{"formula": "[Au(SO3)2]³⁻ dissolved in water", "case": "linear, singlet, ligand bound by 2 S; ligand, in any protonation state: sulfite", "xc": "ωB97M-V/SMD//B3LYP-D4 with no outer waters", "HOMO energy [eV]": -8.143, "E_LUMO (possibly a diffuse state) [eV]": 0.995, "continuum solvation energy [kJ/mol]": -1638.0, "magnitude of the dipole moment with the center of mass as origin [D]": 0.11}
{"formula": "[PdCl(H2O)3]+ in aqueous media", "case": "SP-4 geometry, singlet spin state", "xc": "ωB97M-V/SMD//B3LYP-D4 with no outer waters", "HOMO energy [eV]": -10.220, "E_LUMO (possibly a diffuse state) [eV]": -1.029, "continuum solvation energy [kJ/mol]": -349.1, "magnitude of the dipole moment with the center of mass as origin [D]": 10.91}
{"formula": "[Mg(H3SiO4)(H2O)5]+ in aqueous media", "case": "octahedral, singlet, ligand bound by 1 O, protonated at O ×3; ligand, in any protonation state: silicate", "xc": "ωB97M-V/SMD//B3LYP-D4 with no outer waters", "HOMO energy [eV]": -10.547, "E_LUMO (possibly a diffuse state) [eV]": 0.391, "continuum solvation energy [kJ/mol]": -356.4, "magnitude of the dipole moment with the center of mass as origin [D]": 14.71}
{"formula": "[Zn(OH)(H2O)5]+ in aqueous media", "case": "octahedral structure, 2S + 1 = 1", "xc": "ωB97M-V/SMD//B3LYP-D4 with no outer waters", "HOMO energy [eV]": -10.094, "E_LUMO (possibly a diffuse state) [eV]": 0.473, "continuum solvation energy [kJ/mol]": -368.6, "magnitude of the dipole moment with the center of mass as origin [D]": 8.09}
{"formula": "[Au(H2O)2]+ in aqueous media", "case": "singlet with a linear ligand arrangement", "xc": "ωB97M-V/SMD//B3LYP-D4 with no outer waters", "HOMO energy [eV]": -10.307, "E_LUMO (possibly a diffuse state) [eV]": 0.310, "continuum solvation energy [kJ/mol]": -307.2, "magnitude of the dipole moment with the center of mass as origin [D]": 3.70}
{"formula": "aqueous-phase [Cu(NCS)(H2O)3]", "case": "distorted tetrahedral, singlet, ligand bound by 1 N; ligand, in any protonation state: thiocyanate", "xc": "ωB97M-V/SMD//B3LYP-D4 with no outer waters", "HOMO energy [eV]": -8.099, "E_LUMO (possibly a diffuse state) [eV]": 0.549, "continuum solvation energy [kJ/mol]": -139.2, "μ [D]": 17.19}
{"formula": "C2H4N4 in water", "case": "singlet, protonated at ring N; ligand, in any protonation state: 3-amino-1,2,4-triazole", "xc": "ωB97M-V/SMD//B3LYP-D4 with no outer waters", "HOMO energy [eV]": -8.644, "E_LUMO (possibly a diffuse state) [eV]": 1.263, "continuum solvation energy [kJ/mol]": -58.5, "μ [D]": 2.88}
{"formula": "[Au(HSO4)(OH)(H2O)2]+ in aqueous media", "case": "square planar, singlet, ligand bound by 1 sulfuryl O, protonated at sulfuryl O; ligand, in any protonation state: sulfate", "xc": "ωB97M-V/SMD//B3LYP-D4 with no outer waters", "HOMO energy [eV]": -11.469, "E_LUMO (possibly a diffuse state) [eV]": -2.203, "continuum solvation energy [kJ/mol]": -489.7, "magnitude of the dipole moment with the center of mass as origin [D]": 22.73}
{"formula": "hydrated C3H5N2⁺ ion in solution", "case": "singlet, protonated at ring N ×2; ligand, in any protonation state: pyrazole", "xc": "ωB97M-V/SMD//B3LYP-D4 with no outer waters", "HOMO energy [eV]": -10.617, "E_LUMO (possibly a diffuse state) [eV]": 1.046, "continuum solvation energy [kJ/mol]": -271.1, "magnitude of the dipole moment with the center of mass as origin [D]": 3.44}
{"formula": "aqueous-phase [SiF3(OH)(H2O)]", "case": "TBPY-5 geometry, singlet spin state", "xc": "ωB97M-V/SMD//B3LYP-D4 with no outer waters", "HOMO energy [eV]": -12.502, "E_LUMO (possibly a diffuse state) [eV]": 0.610, "continuum solvation energy [kJ/mol]": -81.2, "μ [D]": 8.88}
{"formula": "[Mn(CH2N5)(H2O)5]+ in aqueous media", "case": "octahedral, sextet, ligand bound by 1 ring N; ligand, in any protonation state: 5-aminotetrazolate", "xc": "ωB97M-V/SMD//B3LYP-D4 with no outer waters", "HOMO energy [eV]": -8.716, "E_LUMO (possibly a diffuse state) [eV]": 0.470, "continuum solvation energy [kJ/mol]": -360.8, "magnitude of the dipole moment with the center of mass as origin [D]": 14.75}
{"formula": "aqueous [Ni(C2H2N3)(H2O)5]⁺", "case": "octahedral, triplet, ligand bound by 1 ring N; ligand, in any protonation state: 1,2,4-triazole", "xc": "ωB97M-V/SMD//B3LYP-D4 with no outer waters", "HOMO energy [eV]": -9.452, "E_LUMO (possibly a diffuse state) [eV]": 0.505, "continuum solvation energy [kJ/mol]": -364.0, "magnitude of the dipole moment with the center of mass as origin [D]": 13.38}
{"formula": "Cu(C2O4)(OH)²⁻ ion in water solution", "case": "linear, singlet, ligand bound by 1 carboxyl O; ligand, in any protonation state: oxalate", "xc": "ωB97M-V/SMD//B3LYP-D4 with no outer waters", "HOMO energy [eV]": -8.586, "E_LUMO (possibly a diffuse state) [eV]": 0.911, "continuum solvation energy [kJ/mol]": -818.6, "magnitude of the dipole moment with the center of mass as origin [D]": 10.06}
{"formula": "[Cu(NH3)3]+ in aqueous media", "case": "trigonal planar, singlet", "xc": "ωB97M-V/SMD//B3LYP-D4 with no outer waters", "HOMO energy [eV]": -8.301, "E_LUMO (possibly a diffuse state) [eV]": 0.702, "continuum solvation energy [kJ/mol]": -218.5, "magnitude of the dipole moment with the center of mass as origin [D]": 0.37}
{"formula": "aqueous [MoCl(H2O)5]²⁺", "case": "octahedral, quartet", "xc": "ωB97M-V/SMD//B3LYP-D4 with no outer waters", "HOMO energy [eV]": -9.167, "E_LUMO (possibly a diffuse state) [eV]": 0.277, "continuum solvation energy [kJ/mol]": -1019.2, "magnitude of the dipole moment with the center of mass as origin [D]": 16.89}
{"formula": "[RuO2(OH)(H2O)2]+ in aqueous media", "case": "TBPY-5 geometry, singlet spin state", "xc": "ωB97M-V/SMD//B3LYP-D4 with no outer waters", "remark": "a closed shell was kept, though an open one is lower", "HOMO energy [eV]": -10.884, "E_LUMO (possibly a diffuse state) [eV]": -2.538, "continuum solvation energy [kJ/mol]": -363.6, "magnitude of the dipole moment with the center of mass as origin [D]": 3.44}
{"formula": "aqueous [Sb(C2H6O7P2)(OH)(H2O)]", "case": "seesaw, singlet, ligand bound by 2 phosphoryl O, protonated at alcohol O and phosphoryl O ×2; ligand, in any protonation state: 1-hydroxyethane-1,1-diphosphonate", "xc": "ωB97M-V/SMD//B3LYP-D4 with no outer waters", "HOMO energy [eV]": -9.852, "E_LUMO (possibly a diffuse state) [eV]": 0.525, "continuum solvation energy [kJ/mol]": -266.8, "μ [D]": 24.74}
{"formula": "aqueous-phase [ScF(H2O)5]2+", "case": "octahedral structure, 2S + 1 = 1", "xc": "ωB97M-V/SMD//B3LYP-D4 with no outer waters", "HOMO energy [eV]": -12.798, "E_LUMO (possibly a diffuse state) [eV]": 0.318, "continuum solvation energy [kJ/mol]": -971.2, "magnitude of the dipole moment with the center of mass as origin [D]": 12.63}
{"formula": "ZrF6²⁻ ion in water solution", "case": "octahedral structure, 2S + 1 = 1", "xc": "ωB97M-V/SMD//B3LYP-D4 with no outer waters", "HOMO energy [eV]": -11.999, "E_LUMO (possibly a diffuse state) [eV]": 0.930, "continuum solvation energy [kJ/mol]": -809.3, "magnitude of the dipole moment with the center of mass as origin [D]": 0.01}
{"formula": "MoO2Cl2(OH)²⁻ ion in water solution", "case": "trigonal bipyramidal, doublet", "xc": "ωB97M-V/SMD//B3LYP-D4 with no outer waters", "HOMO energy [eV]": -7.386, "E_LUMO (possibly a diffuse state) [eV]": 0.807, "continuum solvation energy [kJ/mol]": -801.2, "magnitude of the dipole moment with the center of mass as origin [D]": 2.73}
{"formula": "aqueous-phase [VOF3(H2O)2]", "case": "geometry: distorted octahedral, multiplicity: 1", "xc": "ωB97M-V/SMD//B3LYP-D4 with no outer waters", "HOMO energy [eV]": -12.061, "E_LUMO (possibly a diffuse state) [eV]": -1.413, "continuum solvation energy [kJ/mol]": -100.3, "μ [D]": 10.45}
{"formula": "[Cu(CN)2(H2O)2]⁻ in aqueous solution", "case": "roughly seesaw, singlet, ligand bound by 2 C; ligand, in any protonation state: cyanide", "xc": "ωB97M-V/SMD//B3LYP-D4 with no outer waters", "HOMO energy [eV]": -8.628, "E_LUMO (possibly a diffuse state) [eV]": 1.025, "continuum solvation energy [kJ/mol]": -258.2, "magnitude of the dipole moment with the center of mass as origin [D]": 5.58}
{"formula": "C2H8N2 in water", "case": "singlet; ligand, in any protonation state: ethylenediamine", "xc": "ωB97M-V/SMD//B3LYP-D4 with no outer waters", "HOMO energy [eV]": -8.885, "E_LUMO (possibly a diffuse state) [eV]": 1.430, "continuum solvation energy [kJ/mol]": -39.3, "μ [D]": 0.48}
{"formula": "aqueous-phase [Al(C2O4)(OH)(H2O)3]", "case": "octahedral, singlet, ligand bound by 2 carboxyl O; ligand, in any protonation state: oxalate", "xc": "ωB97M-V/SMD//B3LYP-D4 with no outer waters", "HOMO energy [eV]": -10.035, "E_LUMO (possibly a diffuse state) [eV]": 0.524, "continuum solvation energy [kJ/mol]": -250.2, "μ [D]": 18.89}
{"formula": "[Ru(C4H4O5)(H2O)4]+ in aqueous media", "case": "octahedral, doublet, ligand bound by 1 alcohol O and 1 carboxyl O, protonated at carboxyl O; ligand, in any protonation state: L-malate", "xc": "ωB97M-V/SMD//B3LYP-D4 with no outer waters", "HOMO energy [eV]": -9.138, "E_LUMO (possibly a diffuse state) [eV]": -0.575, "continuum solvation energy [kJ/mol]": -418.8, "magnitude of the dipole moment with the center of mass as origin [D]": 18.42}
{"formula": "[La(C2O4)(H2O)7]+ in aqueous media", "case": "capped square antiprismatic, singlet, ligand bound by 2 carboxyl O; ligand, in any protonation state: oxalate", "xc": "ωB97M-V/SMD//B3LYP-D4 with no outer waters", "HOMO energy [eV]": -9.570, "E_LUMO (possibly a diffuse state) [eV]": 0.327, "continuum solvation energy [kJ/mol]": -687.2, "magnitude of the dipole moment with the center of mass as origin [D]": 34.57}
{"formula": "aqueous-phase [Ga(NH3)(OH)(H2O)4]2+", "case": "octahedral structure, 2S + 1 = 1", "xc": "ωB97M-V/SMD//B3LYP-D4 with no outer waters", "HOMO energy [eV]": -11.019, "E_LUMO (possibly a diffuse state) [eV]": 0.203, "continuum solvation energy [kJ/mol]": -971.0, "magnitude of the dipole moment with the center of mass as origin [D]": 8.25}
{"formula": "[Cu(C6H4NO2)(H2O)4]+ in aqueous media", "case": "octahedral, doublet, ligand bound by 1 carboxyl O and 1 ring N; ligand, in any protonation state: picolinate", "xc": "ωB97M-V/SMD//B3LYP-D4 with no outer waters", "HOMO energy [eV]": -10.132, "E_LUMO (possibly a diffuse state) [eV]": -0.564, "continuum solvation energy [kJ/mol]": -385.8, "magnitude of the dipole moment with the center of mass as origin [D]": 20.86}
{"formula": "[TeO(OH)5]⁻ in aqueous solution", "case": "octahedral structure, 2S + 1 = 1", "xc": "ωB97M-V/SMD//B3LYP-D4 with no outer waters", "HOMO energy [eV]": -10.301, "E_LUMO (possibly a diffuse state) [eV]": -0.011, "continuum solvation energy [kJ/mol]": -340.0, "magnitude of the dipole moment with the center of mass as origin [D]": 10.99}
{"formula": "CrF4(OH)(H2O)²⁻ ion in water solution", "case": "S = 3/2 state in an octahedral environment", "xc": "ωB97M-V/SMD//B3LYP-D4 with no outer waters", "HOMO energy [eV]": -8.969, "E_LUMO (possibly a diffuse state) [eV]": 0.859, "continuum solvation energy [kJ/mol]": -974.2, "magnitude of the dipole moment with the center of mass as origin [D]": 8.93}
{"formula": "[Co(C6H4N3)(H2O)5]+ in aqueous media", "case": "octahedral, quartet, ligand bound by 1 ring N; ligand, in any protonation state: benzotriazole", "xc": "ωB97M-V/SMD//B3LYP-D4 with no outer waters", "HOMO energy [eV]": -8.553, "E_LUMO (possibly a diffuse state) [eV]": 0.504, "continuum solvation energy [kJ/mol]": -322.7, "magnitude of the dipole moment with the center of mass as origin [D]": 13.98}
{"formula": "aqueous-phase [Zn(C2H2O2S)(H2O)4]", "case": "octahedral, singlet, ligand bound by 1 carboxyl O and 1 thiol S; ligand, in any protonation state: thioglycolate", "xc": "ωB97M-V/SMD//B3LYP-D4 with no outer waters", "HOMO energy [eV]": -7.998, "E_LUMO (possibly a diffuse state) [eV]": 0.461, "continuum solvation energy [kJ/mol]": -234.7, "μ [D]": 19.88}